First-principles data

DFT (r2SCAN) gives a Ga atom (bonded to 4 O; 2.37 Å from the defect) at interstitial H (charge +1; as a hydroxyl; nearest metals Ga at 2.3 Å, Ga at 2.4 Å, In at 2.6 Å, Ga at 3.0 Å and Ga at 3.0 Å) in amorphous InGaZnO4 (cooled at 3 K/ps) (remark: not checked against measurements; a learned potential made the glass; without the cell's charged background, about 0.2 eV higher per unit of positive charge; with the core hole its sign may differ) an initial-state Ga 1s core-level binding energy shift relative to the Ga average in the defect-free film of 0.09 eV and a Ga 1s binding energy shift in the initial-state approximation, relative to the same atom without the defect of 0.32 eV.